Simulation summary

Compound; Symmetry; System; Method; Result; lab value
Cu2KO4; Cmmm, #65; -; r2SCAN; "mass density 3.57 g/cm^3; atomisation energy per atom 3.62 eV per atom; Fermi-level density of states 0.382 per eV per atom"; -
antifluorite Rb2O; -; -; r2SCAN+rVV10; magnetization M 0.0 μB per atom; -
SrPtAl; Pnma; -; r2SCAN; ΔHf -0.9 eV per atom; -
SmPtGe; Pnma; -; r2SCAN; cell volume per atom 20 A^3/atom; -
CsBePS4; I-4; -; r2SCAN+rVV10; "mass density 2.84 g/cm^3; energy relative to competing phases -8 meV/atom; atomisation energy per atom 3.90 eV per atom"; -
perovskite SrHfS3; Pnma; (101) surface; r2SCAN+rVV10; specific surface energy 0.8 J m-2; -
10 µm of 3C-C, doped to 1e16 cm⁻³; -; -; PBE bands corrected to HSE06 with PBE electron-phonon scattering, in energy-diffusion and device equations; VBD 1380 V; -
Al2PbS4; I422, #97; -; PBEsol; mass density 4.12 g/cm^3; Al2PbS4 (tetragonal): density = 4.17 g/cm³ (directly measured, not X-ray)